When SiHOC(CH3)(CHC(CH3)(O)) adsorbed on the Rh(100) surface is calculated with optB88-vdW//rev-vdW-DF2 (remark: the same calculation in rev-vdW-DF2 missed its lab check; some starts fell apart, so it may be short-lived), the formation energy (against CH4(g), H2O(g), SiH4(g) and H2(g)) is 1.55 eV.
We ran hybrid DFT (HSE06) on F on O's site in amorphous Ga-Zn oxide (Ga:Zn = 2:1) (mean over 5 sites with 2 Ga around the defect's anion, Fermi level at the conduction band minimum, against ½F2 and ½O2) (remark: a learned potential made the glass; not checked against measurements) and found that its formation energy (charge -1) is 0.37 eV.
We ran DFT (r2SCAN) on Ga on Al's site near the interface of amorphous Al2O3 on amorphous InGa3Zn2O8 (0.8 Å into the amorphous Al2O3 from interface 1, at a site bonded to 6 O, Fermi level at the VBM of amorphous InGa3Zn2O8, against α-Ga and fcc Al) (remark: one site in one model; not checked against measurements) and found that its formation energy (charge 0) is 3.05 eV.
We ran HISS on O interstitial (O_i) near the interface, m-HfO2(001) on a-SiO2 (distance 5.5 Å into a-SiO2 from interface 1, bonding: 1 O (charge +2), 2 Si (charge -2), EF = VBM of m-HfO2, referenced to O2 molecules) (remark: one site in one model; not converged with the cell's size; its depth differs with its charge; not checked against measurements) and found that its formation energy (charge -2) is 6.37 eV.
We ran hybrid DFT (HSE06) on V_O defect in the interface region of GeO2 on Ge(001) (0.4 Å into the a-GeO2 layer from interface 1, bonded to 2 Ge, EF at EV(Ge), reference: O2 molecules) (remark: one site in one model; not checked against measurements) and found that its formation energy (charge +1) is 3.73 eV, its formation energy (charge 0) is 3.30 eV, its formation energy (charge -1) is 4.31 eV and its formation energy (charge -2) is 4.87 eV.
We ran optB88-vdW//rev-vdW-DF2 on cyclo[CH(SiH2)CHCHCHCH] adsorbed on Si/Ti-terminated Ti5Si3(0001) (remark: the same calculation in rev-vdW-DF2 missed its lab check; the program warned about an electronic state; some starts fell apart, so it may be short-lived) and found that its formation energy (against SiH4(g), CH4(g) and H2(g)) is 3.43 eV.
We ran HISS on near-interfacial V_O in an amorphous La2O3/HfO2 bilayer, both layers amorphous (depth 5.7 Å in a-La2O3 from interface 1, site with 4 La bonds, Fermi level at the a-La2O3 valence-band maximum, referenced to O2 molecules) (remark: one site in one model; the defect moves or rebonds away from this site; not converged with the cell's size; a lower structure may be missing; not checked against measurements) and found that its formation energy (charge +2) is -2.82 eV.
When TaBr/Si-terminated TaSi2(10-12) with an Cl precoverage of 3.9 nm⁻² (surface cell area 1.53 nm²) is calculated with RPBE//rev-vdW-DF2 (remark: the same calculation in rev-vdW-DF2 missed its lab check on clean surfaces; the layer rearranges into a higher form than its reference, and a lower one may exist), the formation energy (against Ta(s), HBr(g) and H2(g)) is -1.62 eV and the change in adsorption energy from the clean surface (positive if weaker) is 0.06 eV.
We ran DFT (r2SCAN) on interstitial nitrogen near the interface between amorphous SiO2 and the underlying amorphous InGaZnO4 (1.8 Å into the amorphous InGaZnO4 from interface 2, bonded to 1 Ga + 2 O at charge +3, bonded to 1 In + 1 O + 1 Si + 1 Zn at charge -1, Fermi level at the VBM of amorphous InGaZnO4, against N2 molecules) (remark: one site in one model; not converged with the cell's size; not checked against measurements) and found that its formation energy (charge +3) is 1.09 eV and its formation energy (charge +2) is 1.45 eV.
When near-interfacial V_O in an amorphous Al2O3/SiO2 bilayer, both layers amorphous (depth 3.2 Å in a-Al2O3 from interface 2, site with 3 Al bonds, Fermi level at the a-Al2O3 valence-band maximum, referenced to O2 molecules) is calculated with HISS (remark: one site in one model; not checked against measurements), the formation energy (charge 0) is 6.66 eV and the formation energy (charge -1) is 13.23 eV.
We ran rev-vdW-DF2 on CH3C(CH)C(CH)CH3 on the mixed aluminum/ruthenium-terminated RuAl (110) surface (remark: this method missed its lab check) and found that its formation energy (against CH4(g) and H2(g)) is 4.55 eV.
We ran HISS on interstitial O near the interface of SiO2 on Si0.5Ge0.5(001) strained to Si (2.4 Å into the amorphous SiO2 from interface 1, bonded to 2 Si at charge 0, bonded to 2 Si at charge -2, Fermi level at the VBM of Si0.5Ge0.5, against O2 molecules) (remark: one site in one model; the defect moves or rebonds away from this site; its depth differs with its charge; not checked against measurements) and found that its formation energy (charge -1) is 1.23 eV.
When a Ga-site vacancy close to the Al2SiO5/GaN(0001) interface (6.1 Å into GaN off interface 1, the Ga polar face (0001) of GaN abutting Al2SiO5, 4 N bonds, Fermi level at the valence-band edge of GaN, Ga referenced to α-Ga) is calculated with HISS (remark: one site in one model; the defect moves or rebonds away from this site; a hybrid's energy for a metal is a doubtful reference; not checked against measurements), the formation energy (charge +2) is 5.06 eV.
When CH3O adsorbed on Mo(321) with an Br precoverage of 6.3 nm⁻² (surface cell area 1.11 nm²) is calculated with optB88-vdW//rev-vdW-DF2 (remark: the same calculation in rev-vdW-DF2 missed its lab check on clean surfaces), the formation energy (against CH4(g), H2O(g) and H2(g)) is -0.41 eV and the change in adsorption energy from the clean surface (positive if weaker) is 0.51 eV.
When interstitial oxygen near the interface between amorphous HfO2 and the underlying amorphous InGaZnO4 (in a-HfO2, 5.5 Å from interface 2, nearest neighbours 2 Hf + 1 O (q = +2) and 3 Hf (q = -2), EF at the top of the a-InGaZnO4 valence band, vs. O2 molecules) is calculated with DFT (r2SCAN) (remark: one site in one model; not converged with the cell's size; not checked against measurements), the formation energy (charge -2) is 2.97 eV.
When F interstitial in amorphous In-Ga-Zn-O (In:Ga:Zn = 5:1:6) (site where it relaxes to a fluoride ion in the -1 charge state, F coordinated to two Zn (2.07, 2.11 Å) and one In (2.19 Å), Fermi level at the CBM, referenced to ½F2) is calculated with HSE06 (relaxed in HSE06) (remark: a learned potential made the glass; not checked against measurements; one site in one model), the formation energy (charge -1) is -3.19 eV.
When SiH2CH3 adsorbed on Si-terminated tetragonal MoSi2(112) precovered with 3.6 (Cp) per nm² (surface cell area 1.65 nm²) is calculated with r2SCAN+rVV10//rev-vdW-DF2 (remark: the same calculation in rev-vdW-DF2 missed its lab check on clean surfaces; the layer rearranges into a higher form than its reference, and a lower one may exist; the search may have missed a lower arrangement of the layer), the formation energy (against CH4(g), SiH4(g) and H2(g)) is -0.01 eV.
We ran optB88-vdW//rev-vdW-DF2 on CH2CH2I adsorbed on Ir(111) precovered with 7.8 CO per nm² (1.03 nm² cell) (remark: the same calculation in rev-vdW-DF2 missed its lab check on clean surfaces; the layer rearranges into a higher form than its reference, and a lower one may exist) and found that its formation energy (against CH4(g), HI(g) and H2(g)) is 1.46 eV and its change in adsorption energy from the clean surface (positive if weaker) is 1.06 eV.
We ran rev-vdW-DF2 on Zr(CH3C(CH2)CH3)Cl3 adsorbed on Al-terminated D023-ZrAl3(110) (remark: this method missed its lab check) and found that its formation energy (against Zr(s), CH4(g), HCl(g) and H2(g)) is -3.70 eV.
When As vacancy close to the GaAs(110)/HfO2 interface (0.9 Å into the GaAs from interface 1, the upper (110) face of GaAs against HfO2, at a site bonded to 3 Ga + 1 Hf, Fermi level at the VBM of GaAs, against grey As) is calculated with hybrid DFT (HSE06) (remark: one site in one model; the defect moves or rebonds away from this site; includes a wider rearrangement of the stack; not converged with the cell's size; not checked against measurements), the formation energy (charge -2) is 3.80 eV and the formation energy (charge -3) is 4.75 eV.
We ran rev-vdW-DF2 on AlH(dmap) adsorbed on Al-terminated NiAl(100) (dmap: 1-dimethylamino-2-propoxide) (remark: this method missed its lab check) and found that its formation energy (against Al(s), CH4(g), H2O(g), NH3(g) and H2(g)) is 1.14 eV.
When SiH3SiH2 adsorbed on Ni/Si-terminated NiSi(111) precovered with 1.9 dmap per nm² (1.54 nm² cell, dmap: 1-dimethylamino-2-propoxide) is calculated with RPBE//rev-vdW-DF2 (remark: the same calculation in rev-vdW-DF2 missed its lab check on clean surfaces; the layer has a lower arrangement that the search missed), the formation energy (against SiH4(g) and H2(g)) is -0.18 eV.
When SiI on Si-terminated NiSi2(111) with 15.6 preadsorbed Si atoms per nm² (surface cell area 1.15 nm²) is calculated with optB88-vdW//rev-vdW-DF2 (remark: the same calculation in rev-vdW-DF2 missed its lab check on clean surfaces; the surface itself rearranges), the formation energy (against SiH4(g), HI(g) and H2(g)) is -0.83 eV and the change in adsorption energy from the clean surface (positive if weaker) is 0.25 eV.
We ran rev-vdW-DF2 on CH2NCH2 adsorbed on the Pt(111) surface (remark: this method missed its lab check) and found that its formation energy (against CH4(g), NH3(g) and H2(g)) is 1.96 eV.
When interstitial oxygen near the interface between amorphous HfO2 and the underlying amorphous In2O3 (1.7 Å into the amorphous HfO2 from interface 2, bonded to 2 In + 1 O at charge +2, bonded to 2 Hf + 1 In at charge -2, Fermi level at the VBM of amorphous In2O3, against O2 molecules) is calculated with hybrid DFT (HSE06) (remark: one site in one model; the defect moves or rebonds away from this site; not converged with the cell's size; not checked against measurements), the formation energy (charge -1) is 3.07 eV.
We ran hybrid DFT (HSE06) on interstitial H near the interface of SiO2 on the polar faces of Al0.25Ga0.75N (1.0 Å into the amorphous SiO2 from interface 1, the metal face, (0001), of Al0.25Ga0.75N against SiO2, bonded to 1 O at charge +1, bonded to 1 Ga at charge -1, Fermi level at the VBM of Al0.25Ga0.75N, against H2 molecules) (remark: one site in one model; the H stays a proton, with its electrons on the stack's own atoms; not checked against measurements) and found that its formation energy (charge 0) is 0.64 eV.
We ran HISS on an In vacancy near the interface of Al2O3 on In-terminated InP(001) (1.2 Å into the InP from interface 1, the upper cation-terminated (001) face of InP against Al2O3, at a site bonded to 2 O + 2 P, Fermi level at the VBM of InP, against tetragonal In) (remark: one site in one model; includes a wider rearrangement of the stack; not converged with the cell's size; a hybrid's energy for a metal is a doubtful reference; not checked against measurements) and found that its formation energy (charge +1) is 1.27 eV.
We ran RPBE//rev-vdW-DF2 on SiH3 adsorbed on Si-terminated Mo3Si(110) precovered with 3.0 CO per nm² (1.35 nm² cell) (remark: the same calculation in rev-vdW-DF2 missed its lab check on clean surfaces) and found that its formation energy (against SiH4(g) and H2(g)) is -0.68 eV and its change in adsorption energy from the clean surface (positive if weaker) is 0.00 eV.
We ran optB88-vdW//rev-vdW-DF2 on Ir(cyclo[CCHCHCHCH]) adsorbed on Si-terminated IrSi(011) (axes b < a < c) precovered with 15.3 Si per nm² (surface cell area 1.57 nm²) (remark: the same calculation in rev-vdW-DF2 missed its lab check on clean surfaces; an adsorbed state may be short-lived; the layer is metastable) and found that its formation energy (against Ir(s), CH4(g) and H2(g)) is 4.46 eV and its change in adsorption energy from the clean surface (positive if weaker) is -1.21 eV.
When interstitial H near the interface of SiO2 on Si(111) (3.4 Å into the amorphous SiO2 from interface 1, bonded to 1 O at charge +1, bonded to 1 Si at charge -1, Fermi level at the VBM of Si, against H2 molecules) is calculated with HISS (remark: one site in one model; not checked against measurements), the formation energy (charge +1) is 0.26 eV.
We ran RPBE//rev-vdW-DF2 on Ni(CH3CH(CH3)NC(CH3)NC(CH3)CH3) adsorbed on Al-terminated Ni2Al3(10-11) (remark: the same calculation in rev-vdW-DF2 missed its lab check) and found that its formation energy (against Ni(s), CH4(g), NH3(g) and H2(g)) is 7.45 eV.
When CC(O)O adsorbed on Ru(10-15) with an O precoverage of 14.8 nm⁻² (surface cell area 1.35 nm²) is calculated with r2SCAN+rVV10//rev-vdW-DF2 (remark: the same calculation in rev-vdW-DF2 missed its lab check on clean surfaces; the layer rearranges into a higher form than its reference, and a lower one may exist; the search may have missed a lower arrangement of the layer), the formation energy (against CH4(g), H2O(g) and H2(g)) is 5.83 eV and the change in adsorption energy from the clean surface (positive if weaker) is 3.90 eV.